ordered Mg0.5Cd0.5Se in No. 123 by GGA-PBEsol (remark: without LO-TO splitting) → highest zone-center phonon 181 cm-1
YSc2InN4 in No. 47 by HSE → theoretical smallest direct gap 1.811 eV